Computed values

crystal	space group	system	functional	remark	result
Mn3Co4Al	I4/mmm	j: 0.2, double counting: fixed, bands: r2scan, kelvin: 600	r²SCAN+DMFT at 600 K with J = 0.2 eV and a fixed double counting	-	relative resistivity variation (assumed scattering rate 1/τ → 0.1/τ) 50 %
LaCoGe2	Cmcm	-	r²SCAN	-	formation energy -0.66 eV atom⁻¹
antiperovskite Ca3SnO	Pm-3m	(100) surface	r²SCAN	may be polar	specific surface energy 1.08 J m-2
Y6GaSi2	Immm	-	r²SCAN	-	theoretical density 4.72 g/cm3; E_compound − E_competing phases 31 meV per atom; cohesive energy E_c 4.71 eV atom⁻¹; density of states at the Fermi energy 0.64 per eV per atom
Sn4SbTe3	R-3m	(01-18) face	r²SCAN+rVV10	-	vacuum work function 4.45 eV
potassium sulfite (K2SO3)	P-3m1	(10-12) face	r²SCAN+rVV10	-	specific surface energy 0.44 J m-2
Pb3Sn	P-4m2	-	r²SCAN+rVV10, for the best-conducting or the mean polarisation	above a zero of ε1 at 0.65 eV that is too damped to count	E_pl of the lowest plasmon mode (best-conducting or average polarization) 12.09 eV
V4Zn5	I4/mmm	-	r²SCAN	-	formation energy -0.09 eV atom⁻¹